Simulation summary

rev-vdW-DF2 gives O at a subsurface interstitial site of Si-terminated tetragonal MoSi2(112) (the most weakly bound atom of an adsorbed layer of 4.8 O atoms/nm² (4 per cell), with the others left on the surface, most stable site 2.15 to 4.3 Å deep) (remark: a host atom moved far off its site) a largest displacement of a host atom (in the cell, from all its O atoms together) of 1.37 Å and a strain energy of the host lattice (in the cell, from all its O atoms together) of 3.30 eV.
r2SCAN+rVV10 predicts that Pt(MeCp)Me3 adsorbed on bare cubic TaN(100), distorted (coverage 0.65 per nm², intact) (remark: partly dissociated, with a bond stretched by over 18%; the thin slab distorts; the surface is metastable, as it has a lower form) has a shortest bond from adsorbate C to surface Ta of 2.32 Å, a shortest bond from adsorbate Pt to surface Ta of 2.65 Å, a shortest bond from adsorbate H to surface Ta of 2.26 Å, a largest change in Pt-C bond length on adsorption of 1.592 Å, a largest change in C-C bond length on adsorption of -0.059 Å and a largest change in C-H bond length on adsorption of 0.026 Å.
r2SCAN+rVV10 predicts that a free-standing (001) film of 3 cation layers cut from tetragonal (P42/nmc) ZrO2 (indexed on a 3.6 × 3.6 × 5.2 Å cell, bare) (remark: not checked against measurements) has a surface stress along the cell's 5.08 Å edge (positive if tensile) of 1.73 N/m, a surface stress perpendicular to the cell's 5.08 Å edge (positive if tensile) of 1.73 N/m and a magnitude of the shear surface stress along the cell's 5.08 Å edge of 0.03 N/m.
r2SCAN+rVV10 gives wurtzite GaN alloyed with Gd at 8.33% of the cation sites ((0001) film at -3% biaxial strain, one quasi-random Ga44Gd4N48 cell) a mean Bader charge of Ga of 1.66 e, a mean Bader charge of Gd of 1.88 e and a mean Bader charge of N of -1.68 e.
r2SCAN on HSE06 geometries gives Fe_Hf in ordered Hf0.5Zr0.5O2 in Pc (polar orthorhombic phase, Hf and Zr in alternate (001) planes, charge +2, spin 2, about C1 symmetry, nucleus: O with 1 Fe at 1.88 Å, 1 Hf at 2.16 Å and 1 Zr at 2.33 Å, 1.88 Å from the atom with the most spin) (remark: a lower, rearranged state exists; the ground state is unsure) a net spin on the atom (in its Voronoi cell) of 0.430 electrons.
transition-state theory on ωB97M(2)//PBE0-D3(BJ) gives the gas-phase reaction SeEt2 + H2O → SeEt(OH) + C2H6 (remark: not checked against measurements; the barrier from the reactants' complex may be much higher) a log10 of the rate per molecule in s⁻¹ under 100 Pa of the co-reactant (200 °C) of -37.0, a log10 of the rate per molecule in s⁻¹ under 100 Pa of the co-reactant (300 °C) of -29.9 and a log10 of the rate per molecule in s⁻¹ under 100 Pa of the co-reactant (400 °C) of -25.0.
r²SCAN gives F on O's site in amorphous In-Zn oxide (In:Zn = 1:2) (at an O site originally bonded to Zn at 1.93 Å, Zn at 2.07 Å, Zn at 2.07 Å, Zn at 2.15 Å, Zn at 2.16 Å) (remark: a learned potential made the glass; not checked against measurements; one site in one model) a reaction energy of filling the O vacancy (negative if favourable) (from ½F2, charge 0 when empty and +1 when filled, Fermi level at the conduction band minimum) of -4.80 eV and a reaction energy of filling the O vacancy (negative if favourable) (from ½F2, charge +2 when empty and +1 when filled, Fermi level at the conduction band minimum) of -3.15 eV.
rev-vdW-DF2 predicts that the dissociation of adsorbed BCl2 into adsorbed BCl and Cl on B-precovered Ru(0001) (23.6 B atoms per nm²) (1.02 nm² cell) (remark: the layer has a lower arrangement that the search missed; the barrier may be too high, as the path starts above the reactants' lowest state; the surface itself rearranges; the layer rearranges into a lower form than its reference; the search may have missed a lower arrangement of the layer) has a B-Cl distance in the transition state (breaking bond) of 2.39 Å, a magnitude of the transition state's imaginary frequency (rigid slab) of 122 cm-1, a net Bader charge on the adsorbate in the transition state of -0.71 e and a zero-point correction to the forward barrier of -0.02 eV.
r²SCAN predicts that Fe_Si in 3C-SiC in F-43m (neutral) has a displacement of Fe from the lattice site of 0.00 Å.
transition-state theory on optB88-vdW//r2SCAN+rVV10 gives the reaction Zr(NMe2)4 → C8H23N4Zr* + H* (by C-H scission; Zr(NMe2)4 = tetrakis(dimethylamido)zirconium) at a full inhibitor layer of butanethiol (bound by BuSH → C4H9* + S* + ½ H2; 2.7 per nm²) on bare W(110) (1.48 nm² cell, gas at 10 Pa) (remark: not checked against measurements; assumes that the H is carried off; with estimated vibrations) a log10 of the net rate per site in s⁻¹, ignoring competing reactions (150 °C) of -0.6, a log10 of the net rate per site in s⁻¹, ignoring competing reactions (250 °C) of -1.9 and a log10 of the net rate per site in s⁻¹, ignoring competing reactions (350 °C) of -2.7.
HISS gives Sb_N in β-Si3N4 in P63/m (on the N site with 3 Si neighbours at a mean 1.74 Å, net spin 0 μB at charge 0 and 1 μB at charge -1) (remark: it has rearranged away from the named sites; one charge is never the lowest (negative U); the carrier changes its orbital on the way; from an extrapolated curve; such barriers missed their lab check, and real ones can be far lower) a classical capture barrier from the configuration-coordinate curves (electron capture at charge 0) of 0.05 eV.
ωB97X-D3(BJ) predicts that gaseous CS (name: carbon monosulfide) has a C-S distance of 1.523 Å.